Simulation summary

Al7GaN8 (Cm, no. 8), interstitial Mg, atomically ordered alloy, growth limit most favourable to defect formation, magnesium chemical potential of -0.67 eV measured from the element
functional: r2SCAN with HSE06 band edges
remark: a lower state may be missing; not checked against measurements
formation energy with Fermi level at valence band top (charge +2): -0.38 eV
formation energy with Fermi level at valence band top (charge 0): 8.28 eV
formation energy with Fermi level in mid gap: 4.85 eV

amorphous In-Ga-Zn-O (In:Ga:Zn = 1:4:1), O atom (bonded to 2 In and 1 Ga; 3.96 Å from the defect) at an O vacancy (charge 0; the missing O was bonded to 1 In and 2 Ga; nearest metals Ga at 1.3 Å, Ga at 1.6 Å, In at 2.2 Å, In at 3.4 Å and Ga at 3.4 Å)
functional: LAK on r2SCAN geometries
remark: such values missed their lab check; a learned potential made the glass
quadrupole coupling C_Q of ¹⁷O: 4.19 MHz

HZO (Pc, no. 7), O self-interstitial neighboring W on the Hf site, polar orthorhombic phase, Hf and Zr in alternate (001) planes, charge 0, on the O site with 2 Hf at 2.04 to 2.13 Å and 1 Zr at 2.17 Å, atom: Zr with 8 O at 2.01 to 2.39 Å, 2.4 Å from the defect
functional: HSE06 ΔSCF on r2SCAN geometries
remark: such values missed their lab check, which had only other elements
core-level Zr 3d binding-energy shift (relative to the perfect crystal): -0.16 eV

amorphous In-Ga-Zn oxide (In:Ga:Zn = 3:1:2), In atom (neighbours O at 2.03, 2.04, 2.08, 2.24 and 2.30 Å; nearest metal Zn at 3.01 Å; 5.35 Å from the defect) at an O vacancy (charge +1; the missing O was bonded to 1 In, 1 Ga and 2 Zn; nearest metals Ga at 1.9 Å, Zn at 2.0 Å, Zn at 2.4 Å, In at 2.6 Å and In at 3.4 Å)
functional: HSE06 on r2SCAN geometries
remark: not checked against measurements; a learned potential made the glass; this method's Ga and In couplings were 30 to 70% too small in two measured radicals; the isotropic part lacks core polarization; this form is never the stable one in HSE06
isotropic ¹¹⁵In hyperfine coupling: 52.7 MHz
principal ¹¹⁵In hyperfine value (smallest in size): 51.0 MHz
principal ¹¹⁵In hyperfine value (middle in size): 51.2 MHz
principal ¹¹⁵In hyperfine value (largest in size): 56.0 MHz

nickel monoaluminide (Pm-3m, no. 221), cleavage on the (211) plane, stepped cut, 4.95 × 8.09 Å cell
functional: RPBE on rescaled r2SCAN geometries
remark: not checked against measurements
relaxed work of separation (both faces together, for the lowest structure found in r2SCAN): 3.36 J/m²

the reaction cyclo[CH2CHCHCHCHCH]* → C6H6* + H* on Al-terminated Al3Ti(110)
functional: RPBE//rev-vdW-DF2
activation barrier from the adsorbed reactant: 0.87 eV

α-quartz SiO2 (P3221), C on O's site next to Sn on Si's site, charge +1, spin 1/2, about C1 symmetry, nucleus: Si with 4 O at 1.60 to 1.68 Å, 2.87 Å from the atom with the most spin
functional: r2SCAN on HSE06 geometries
remark: this charge is never the stable one
net spin on the atom (in its Voronoi cell): 0.011 electrons

gas-phase dissociative ionization e⁻ + BMe(NMe3) → B(NMe3) + CH3⁺ + 2 e⁻
functional: r2SCAN-D4//ωB97X-D3(BJ)
remark: not checked against measurements
thermochemical threshold energy at 0 K: 13.44 eV

NH2/NH-terminated amorphous Si3N4 (4.3 NH2/nm², 4.3 NH/nm²), reaction N-H* + TaCl5 → N-TaCl4* + HCl, A = 1.16 nm², P = 10 Pa
functional: transition-state theory on HSE06-D3(BJ)//r2SCAN+rVV10
remark: not checked against measurements; its edge-sharing tetrahedra may be unusually reactive; one patch of a glass that a learned potential made; the adsorbed by-product has given its proton to another atom; the slab has a lower form
Arrhenius activation energy of desorption of the gaseous product (250 °C): 0.64 eV
log10 of the rate constant of desorption of the gaseous product in s⁻¹ (250 °C): 10.0

splitting of CH3N(CH3)CH2CNCH3* into CH3NCCH2* and N(CH3)2* on the CoSi2(111) surface with silicon as the outermost layer
functional: rev-vdW-DF2
remark: not checked against measurements
reaction energy (each species adsorbed separately): -0.37 eV

monoclinic hafnium oxide, Si on the Hf site, charge +1, spin 1/2, about C1 symmetry, nucleus: O with 1 Si at 1.79 Å and 2 Hf at 2.39 to 2.51 Å, 2.19 Å from the atom with the most spin
functional: PBEsol on HSE06 geometries
isotropic ¹⁷O hyperfine coupling a: -39.0 MHz
axial ¹⁷O hyperfine coupling b (A∥ = a + 2b): -63.1 MHz
quadrupole coupling eQVzz/h of ¹⁷O: 6.56 MHz
net spin on the atom (in its Voronoi cell): 0.406 electrons

oxygen vacancy (V_O) close to the interface between amorphous Al2O3 and amorphous SiO2, 1.2 Å from interface 2 in a-Al2O3, coordinated by 2 Al
functional: HSE
remark: one site in one model; a metastable level; includes a wider rearrangement of the stack; not converged with the cell's size; a lower structure may be missing; this method missed its lab check
transition level above valence band of amorphous Al2O3 (+2/+1): 3.08 eV
transition level below conduction band of amorphous Al2O3 (+2/+1): 2.35 eV
transition level above valence band of amorphous SiO2 (+2/+1): 3.57 eV
transition level below conduction band of amorphous SiO2 (+2/+1): 3.91 eV

C (Fd-3m), B on C's site next to a vacancy of C, in the lowest form on its migration path
functional: HSE
remark: the same calculation in r2SCAN missed its lab check
relaxation volume (charge -1, Fermi level at the valence band top): 1.2 Å³
relaxation volume (charge -1, Fermi level at the conduction band bottom): 0.3 Å³

antiparallel bilayer ZrSe2 with AbC AcB stacking, P = 1 GPa along the layer normal, ABC notation starting at the bottom, uppercase for anion sites
functional: HSE06 on r2SCAN+rVV10 geometries
remark: not checked against measurements
valence band maximum relative to the vacuum above (at Γ): -6.120 eV
share of the valence band maximum on layer 1 from the bottom: 71 %
share of the valence band maximum on layer 2 from the bottom: 29 %
conduction band minimum relative to the vacuum above (at M): -4.989 eV
share of the conduction band minimum on layer 1 from the bottom: 6 %
share of the conduction band minimum on layer 2 from the bottom: 94 %

gaseous TiCl4(OH2)⁻, doublet, anion of: aquatetrachlorotitanium
functional: ωB97X-D3(BJ)
shortest Ti-Cl distance (center to ligand): 2.279 Å
longest Ti-Cl distance (center to ligand): 2.346 Å
Ti-O distance: 2.323 Å
smallest Cl-Ti-Cl angle: 98 degrees
largest Cl-Ti-Cl angle: 122 degrees
smallest Cl-Ti-O angle: 78 degrees

the reaction Ni(iPr-dad)2* → Ni(CH3CH(CH3)NCHCHNC(CH3)CH3)(iPr-dad)* + H* on Ni/Si-terminated NiSi(111) precovered with 13.0 Si per nm², 1.54 nm² cell, iPr-dad: 1,4-diisopropyl-1,4-diazabutadiene
functional: harmonic transition-state theory on RPBE//rev-vdW-DF2
remark: the search may have missed a lower arrangement of the layer; the reactant is unbound in this method, so this means little
log10 of the forward rate constant in s⁻¹ (200 °C): 3.2
log10 of the forward rate constant in s⁻¹ (300 °C): 4.7
log10 of the forward rate constant in s⁻¹ (400 °C): 5.7

gas-phase reaction Ti(NMe2)3(O2CH) → TiH(NMe2)3 + CO2
functional: transition-state theory on ωB97M(2)//PBE0-D3(BJ)
remark: not checked against measurements
log10 of the high-pressure rate constant in s⁻¹ (200 °C): -6.4
log10 of the high-pressure rate constant in s⁻¹ (300 °C): -2.9
log10 of the high-pressure rate constant in s⁻¹ (400 °C): -0.5

a-InGaZnO4 (cooling rate 3 K/ps), O atom (bonded to 2 In and 3 Zn; to 2 In and 2 Zn without the defect; 2.66 Å from the defect) at an O vacancy holding one H (charge -1; as H on metal; the missing O was bonded to 1 In, 1 Ga and 2 Zn; nearest metals Zn at 1.6 Å, Zn at 1.9 Å, Ga at 2.2 Å, In at 2.6 Å and Ga at 3.0 Å)
functional: r²SCAN
remark: such values missed their lab check; a learned potential made the glass; metals trap two of the electrons, and in HSE06 such forms are almost never as stable as charge +1; the sign means little, as η is near 1
quadrupole coupling C_Q of ¹⁷O: -1.55 MHz
field-gradient asymmetry η: 0.94

gaseous InMe2(NEt2), name: (diethylamido)dimethylindium
functional: ωB97X-D3(BJ)
zero-point energy: 5.724 eV

CO adsorbed on Rh(111) with an O precoverage of 9.9 nm⁻², A = 1.01 nm²
functional: r2SCAN+rVV10//rev-vdW-DF2
remark: the same calculation in rev-vdW-DF2 missed its lab check on clean surfaces; the layer rearranges into a higher form than its reference, and a lower one may exist; the search may have missed a lower arrangement of the layer; the slab's lower magnetic state isn't used
adsorption energy (negative if bound): -1.39 eV
change in adsorption energy from the clean surface (positive if weaker): 0.91 eV

diamond cubic Si (Fd-3m), N on Si's site next to interstitial N, charge 0, C2 symmetry, local vibrational mode: the highest of 4, shared by the defect's N and N
functional: RPBE at r2SCAN's lattice
harmonic wavenumber (64-site cell, one k-point): 772 cm-1

amorphous Ga-Zn-O with Ga:Zn = 5:1, O atom (bonded to 3 Ga; 2.90 Å from the defect) at interstitial H (charge +1; as a hydroxyl; nearest metals Ga at 2.5 Å, Zn at 2.6 Å, Ga at 2.8 Å, Ga at 3.4 Å and Zn at 3.5 Å)
functional: r²SCAN
remark: not checked against measurements; a learned potential made the glass; includes a lasting rearrangement of the glass; without the cell's charged background, about 0.2 eV higher per unit of positive charge; with the core hole its sign may differ
initial-state O 1s binding-energy shift (relative to its element's mean in the defect-free film): 0.58 eV
initial-state O 1s binding-energy shift (relative to the same atom without the defect): 0.11 eV

scandium-doped tetragonal HfO2 (space group P42/nmc) with Sc on 12.5% of its cation sites and compensating vacancies on 3.12% of its O sites, +2% biaxial strain relative to the polar phase's (001) plane, lowest-energy orientation for this phase, one Hf28Sc4O62 SQS cell
functional: r2SCAN+rVV10
remark: the tetragonal cell is distorted, and is tetragonal only on average
mean Bader charge of Sc: 2.12 e
mean Bader charge of Hf: 2.72 e
mean Bader charge of O: -1.37 e

TiO2 in the anatase structure, at zero stress
functional: LDA
remark: the same calculation in r2SCAN+rVV10 missed its lab check; these methods wrongly put other TiO2 phases below rutile
energy relative to the rutile phase: -34.6 meV per formula unit

S at the Σ9 (221)[1-10] symmetric tilt grain boundary in fcc Cu, substituting for Cu, 2.61 solute atoms per nm²
functional: LAK + Landauer transport
remark: the same calculation in r2SCAN missed its lab check on pure metals' clean boundaries
specific resistance added to the clean boundary's: 0.284 fΩ m²
specific resistance: 0.538 fΩ m²
mean electron reflection probability: 37.9 %
Landauer conductance per area: 0.7056 ×10¹⁵ S/m²

SiCl3N(C(CH3)(NCH3))(CH3) adsorbed on Co/Si-terminated CoSi(100)
functional: detailed balance with unit sticking on rev-vdW-DF2
remark: this method missed its lab check on binding energies; a lower, chelated state may have been missed
log10 of the desorption rate constant in s⁻¹ (200 °C): 6.7
log10 of the desorption rate constant in s⁻¹ (300 °C): 8.9
log10 of the desorption rate constant in s⁻¹ (400 °C): 10.5

bixbyite In2O3 (Ia-3), Zr on In's site, C2-symmetric In site, charge +1, no free-carrier scattering, 1e20 defects/cm³
functional: HSE06 (partly with r2SCAN force constants) + T-matrix and Boltzmann transport
remark: the same calculation in r2SCAN missed its lab check on dopants that give free carriers
lattice thermal conductivity at 300 K (with only the defect's mass change): 12.7 W/(m K)

gas-phase dissociative electron attachment e⁻ + ZrCp(OH) → Zr(OH) + Cp⁻
functional: ωB97M-V//ωB97X-D3(BJ)
remark: not checked against measurements
thermochemical threshold energy at 0 K: 2.69 eV

amorphous MgAl2O4, reaction Mg-O + H2O → Mg-OH + H-O of one molecule with one Mg-O bond, at one 2.2 Å bond picked as typical, with the attacked Mg bonded to 5 O, and the leaving O to 2 Al and 2 Mg at angles of 90°, 95° and 106° to the bond, with the molecule beside it, before it reacts
functional: r2SCAN+rVV10
remark: a learned potential made the glass; other bonds change too
Bader charge of the attacked Mg: 1.68 e
Bader charge of the leaving O: -1.65 e
Bader charge of the molecule's O: -1.44 e
Bader charge of the transferred H: 0.63 e

Ru(0001) clean surface, reaction Ru(dmbd)(CO)3 → C9H9O3Ru* + H* (dissociative adsorption; dmbd = 2,3-dimethylbutadiene), surface supercell of 1.01 nm²
functional: rev-vdW-DF2//r2SCAN+rVV10
remark: r2SCAN+rVV10 missed its lab check on barriers; a lower path may exist
activation barrier (from the adsorbed state): 1.30 eV
transition-state energy (relative to the separated reactants): -2.06 eV

GaN(0001) covered by 3/4 ML OH + 1/4 ML H2O at Ga atop sites, band of the torsion of OH2 bonded to Ga (mixed with the torsion of OH bonded to Ga; the 3rd highest in wavenumber of 3 such; one mode per cell), simulation cell of 1.0 nm²
functional: GGA-PBEsol
remark: the slab has an unscreened polarization field
harmonic wavenumber: 823 cm-1

gas-phase dissociative ionization e⁻ + InF3(NCMe) → InF2(NCMe) + F⁺ + 2 e⁻, NCMe: acetonitrile
functional: PBE0-D3(BJ)//ωB97X-D3(BJ)
remark: not checked against measurements
thermochemical threshold energy at 0 K: 22.05 eV